Simulation summary

formula & symmetry & system & method & result \\
\hline
Au₄Ni₅ & I4/mmm, #139 & - & PBEsol & heat of formation 0.08 eV atom⁻¹ \\
CoPt₃ (110) & P4/mmm, #123 & 3.8 Å thick & PBEsol+DMFT & largest paramagnetic-state d-shell local moment at long times 1.879 Bohr magnetons; largest instantaneous d-electron local moment 2.023 Bohr magnetons \\
Ag3CuAl2 & - & (110) film, about 9 Å thick (on the ordered crystal's own axes), with Au for the outermost Ag & PBEsol & work function Φ 4.56 eV \\
Au₃Pt₂Y₃ & P31m, #157 & neutral Pt-on-Au antisite defect, 24-atom host supercell & OFR2 & mean density of states in a window of roughly ±0.4 eV centred on EF 0.535 states/eV per atom \\